DFT results

We ran r2SCAN+rVV10//rev-vdW-DF2 on SiCl4 adsorbed on the Si-terminated Mo3Si(110) surface precovered with 5.9 Si atoms/nm² (supercell area of 1.35 nm²) (remark: the same calculation in rev-vdW-DF2 missed its lab check on clean surfaces) and found that its E_ads (negative if bound) is -0.42 eV and its coverage-induced change in adsorption energy from the clean surface (positive if weaker) is 0.05 eV.
We ran rev-vdW-DF2 on Ru(acac)3 adsorbed on Al-terminated RuAl(100) precovered with 14.9 Al per nm² (1.61 nm² cell, acac: acetylacetonate) (remark: this method missed its lab check on clean surfaces; the layer is metastable) and found that its E_ads (negative if bound) is -3.90 eV.
When Cl2 adsorbed on fluorinated bixbyite In2O3(111), with 3.4 bridging F per nm² (coverage 0.56 per nm², intact) is calculated with RPBE-D3//r2SCAN+rVV10 (remark: not checked against measurements), the adsorption energy E_ads (negative = exothermic) is -0.45 eV.
When CH3 adsorbed on Co/Si-terminated CoSi(100) precovered with 13.7 Si per nm² (1.17 nm² cell) is calculated with optB88-vdW//rev-vdW-DF2 (remark: the same calculation in rev-vdW-DF2 missed its lab check on clean surfaces), the E_ads (negative if bound) is -2.87 eV and the coverage-induced change in adsorption energy from the clean surface (positive if weaker) is -0.64 eV.
We ran optB88-vdW//rev-vdW-DF2 on I atom adsorbed on Ir(111) at a PF3 precoverage of 2.9 nm⁻² (supercell area of 1.03 nm²) (remark: the same calculation in rev-vdW-DF2 missed its lab check on clean surfaces) and found that its E_ads (negative if bound) is -3.01 eV and its coverage-induced change in adsorption energy from the clean surface (positive if weaker) is 0.01 eV.
We ran r2SCAN+rVV10 on C6H5NH2 adsorbed on clean TaC(100) (molecular adsorption, coverage 0.78 nm⁻²) (remark: this method missed its lab check) and found that its adsorption energy E_ads (negative = exothermic) is -1.56 eV.
We ran rev-vdW-DF2//r2SCAN+rVV10 on Ti(NMe2)4 adsorbed on Ge(100)-(2×1), with one H on each dimer atom (molecular adsorption, coverage 0.78 nm⁻²) (remark: not checked against measurements) and found that its adsorption energy E_ads (negative = exothermic) is -0.58 eV.
When CF2 on the (001) face of fluorinated monoclinic ZrO2 with 7.5 bridging F/nm² (molecular adsorption, coverage 0.93 nm⁻²) is calculated with ωB97M-V//r2SCAN+rVV10 (remark: not checked against measurements), the adsorption energy E_ads (negative = exothermic) is -1.21 eV.
We ran r2SCAN+rVV10//rev-vdW-DF2 on H2O adsorbed on Mo(110) precovered with 8.9 Cl per nm² (1.12 nm² cell) (remark: the same calculation in rev-vdW-DF2 missed its lab check on clean surfaces) and found that its E_ads (negative if bound) is -0.20 eV.
We ran rev-vdW-DF2//r2SCAN+rVV10 on PH3 adsorbed on α-cristobalite SiO2(101) with 4.9 Si-H per nm² (coverage 0.61 per nm², intact) (remark: not checked against measurements) and found that its adsorption energy E_ads (negative = exothermic) is -0.16 eV.
We ran RPBE//rev-vdW-DF2 on Hdmap adsorbed on Al/Cu-terminated θ-CuAl2(101) (Hdmap: 1-dimethylamino-2-propanol) (remark: the same calculation in rev-vdW-DF2 missed its lab check) and found that its E_ads (negative if bound) is -0.16 eV and its formation energy referenced to gas-phase CH4, H2O, NH3 and H2 is 5.47 eV.
We ran rev-vdW-DF2 on Ru(Me-amd)2(CO)2 adsorbed on Ru(10-15) precovered with 5.9 Al per nm² (1.69 nm² cell, Me-amd: N,N'-dimethylacetamidinate) (remark: this method missed its lab check on clean surfaces) and found that its E_ads (negative if bound) is -4.16 eV.
When SiH3(NMe2) adsorbed on AlN(10-10), with one NH2 on each top Al and one H on each top N (molecular adsorption, coverage 1.08 nm⁻²) is calculated with ωB97M-V//r2SCAN+rVV10 (remark: not checked against measurements), the adsorption energy E_ads (negative = exothermic) is -0.49 eV.
When atomic Cl adsorbed on Al-terminated Al3Ta(110) precovered with 17.2 Al per nm² (supercell area of 1.4 nm²) is calculated with rev-vdW-DF2 (remark: this method missed its lab check on clean surfaces), the E_ads (negative if bound) is -3.73 eV and the coverage-induced change in adsorption energy from the clean surface (positive if weaker) is 0.16 eV.
When CO2 on freestanding 1L-WS2 (molecular adsorption, coverage 0.72 nm⁻²) is calculated with RPBE-D3//r2SCAN+rVV10 (remark: not checked against measurements), the adsorption energy E_ads (negative = exothermic) is -0.18 eV.
We ran RPBE//rev-vdW-DF2 on Ni(iPr-dad)2 adsorbed on Ni/Si-terminated NiSi(111) precovered with 3.9 CH3 per nm² (1.54 nm² cell, iPr-dad: 1,4-diisopropyl-1,4-diazabutadiene) (remark: the same calculation in rev-vdW-DF2 missed its lab check on clean surfaces) and found that its E_ads (negative if bound) is 0.54 eV.
When ZrCp(NMe2)3 adsorbed on a free monolayer of WSe2 (molecular adsorption, coverage 0.66 nm⁻²) is calculated with r2SCAN+rVV10 (remark: not checked against measurements), the adsorption energy E_ads (negative = exothermic) is -0.76 eV.
When AlMe2(OiPr) adsorbed on bare β-Si3N4(0001) (molecular adsorption, coverage 0.67 nm⁻²) is calculated with ωB97M-V//r2SCAN+rVV10 (remark: not checked against measurements; counts from the monomer, though the vapour can be largely dimers; the surface is metastable, as it has a lower form; at best metastable, as a reacted form is lower in r2SCAN+rVV10), the adsorption energy E_ads (negative = exothermic) is -5.51 eV.
We ran RPBE//rev-vdW-DF2 on atomic I adsorbed on Si-terminated tetragonal MoSi2(112) precovered with 5.6 I per nm² (1.24 nm² cell) (remark: the same calculation in rev-vdW-DF2 missed its lab check on clean surfaces; the surface itself rearranges; the layer rearranges into a higher form than its reference, and a lower one may exist) and found that its E_ads (negative if bound) is -0.69 eV and its coverage-induced change in adsorption energy from the clean surface (positive if weaker) is 1.63 eV.
When adsorption structure of H2 on bare, non-hydroxylated m-HfO2(001) (molecular adsorption, coverage 0.95 nm⁻²) is calculated with HSE06-D3//r2SCAN+rVV10 (remark: the surface is metastable, as it has a lower form), the adsorption energy E_ads (negative = exothermic) is -0.26 eV.
We ran rev-vdW-DF2 on SiH3N(CH3)2 adsorbed on the Si-terminated TaSi2(10-12) surface pre-covered by 7.9 Br nm⁻² (supercell area of 1.53 nm²) (remark: this method missed its lab check on clean surfaces; the surface itself rearranges; an adsorbed state may be short-lived; it may split as it lands; the layer has a lower arrangement that the search missed; may include a further rebuilding of the surface) and found that its E_ads (negative if bound) is -0.40 eV.
When EtOH adsorbed on GaAs(110), with one OH on each top Ga and one H on each top As (molecular adsorption, coverage 0.74 nm⁻²) is calculated with ωB97M-V//r2SCAN+rVV10 (remark: not checked against measurements; the surface is metastable, as it has a lower form), the adsorption energy E_ads (negative = exothermic) is -0.78 eV.
We ran rev-vdW-DF2 on WO2Cl2_ad on the Si-terminated (112) facet of tetragonal WSi2 in the presence of 14.5 preadsorbed silicon atoms per nm² (supercell area of 1.24 nm²) (remark: this method missed its lab check on clean surfaces; the surface itself rearranges; the search may have missed a lower arrangement of the layer) and found that its E_ads (negative if bound) is -2.22 eV.
We ran HSE06-D3//r2SCAN+rVV10 on ClF3 on the fluorinated anatase TiO2(101) surface, terminal F 5.2 nm⁻², bridging F 5.2 nm⁻² (molecular adsorption, coverage 0.86 nm⁻²) (remark: not checked against measurements) and found that its adsorption energy E_ads (negative = exothermic) is -0.27 eV.
We ran vdW-DF2 on adsorbed CF2 on bare Au(111) (molecular adsorption, coverage 0.86 nm⁻²) (remark: the same calculation in r2SCAN+rVV10 missed its lab check; may include a relaxation of the slab itself; the real surface's reconstruction is left out) and found that its adsorption energy E_ads (negative = exothermic) is -0.98 eV.
When the SiH3N(CH3)2 adsorbate on the Si termination of NbSi2(10-12) with an existing CH3 adlayer (7.8 CH3 nm⁻²) (supercell area of 1.53 nm²) is calculated with optB88-vdW//rev-vdW-DF2 (remark: the same calculation in rev-vdW-DF2 missed its lab check on clean surfaces; the surface itself rearranges; may include a further rebuilding of the surface), the E_ads (negative if bound) is -0.49 eV.
We ran HSE06-D3//r2SCAN+rVV10 on Mo(CO)6 on a Si(100)-(2×1) slab whose dimers each hold one NH2 and one H, with all NH2 on the same side of the row (molecular adsorption, coverage 0.85 nm⁻²) (remark: not checked against measurements) and found that its adsorption energy E_ads (negative = exothermic) is -0.60 eV.
We ran HSE06-D3//r2SCAN+rVV10 on CHF3 on fluorinated rutile SnO2(110) (4.7 terminal F and 4.7 bridging F per nm²) (molecular adsorption, coverage 0.78 nm⁻²) (remark: not checked against measurements; depends on the slab's thickness) and found that its adsorption energy E_ads (negative = exothermic) is -0.27 eV.
We ran r2SCAN+rVV10//rev-vdW-DF2 on Cl atom adsorbed on the mixed Al/Co-terminated CoAl(110) surface with 7.7 Cl/nm² preadsorbed (supercell area of 0.91 nm²) (remark: the same calculation in rev-vdW-DF2 missed its lab check on clean surfaces; the slab's lower magnetic state isn't used) and found that its E_ads (negative if bound) is -3.18 eV and its coverage-induced change in adsorption energy from the clean surface (positive if weaker) is 0.81 eV.
When AlH(CH3)2 adsorbed on Al/Cu-terminated η2-CuAl(001) (axes b < c < a) is calculated with r2SCAN+rVV10//rev-vdW-DF2 (remark: the same calculation in rev-vdW-DF2 missed its lab check), the E_ads (negative if bound) is -2.03 eV and the formation energy referenced to solid Al and gas-phase CH4 and H2 is -0.08 eV.
When CH3 adsorbed on Si-terminated IrSi(011) (axes b < a < c) precovered with 4.4 PF3 per nm² (supercell area of 1.57 nm²) is calculated with r2SCAN+rVV10//rev-vdW-DF2 (remark: the same calculation in rev-vdW-DF2 missed its lab check on clean surfaces), the E_ads (negative if bound) is -2.49 eV and the coverage-induced change in adsorption energy from the clean surface (positive if weaker) is 0.22 eV.
When hexafluorobutadiene adsorbed on GaN(0001), with OH on three in four of the top Ga atoms and H2O on the rest (molecular adsorption, coverage 0.95 nm⁻²) is calculated with r2SCAN+rVV10 (remark: not checked against measurements; the slab has an unscreened polarization field; the surface is metastable, as it has a lower form; at best metastable, as a reacted form is lower in r2SCAN+rVV10), the adsorption energy E_ads (negative = exothermic) is -0.51 eV.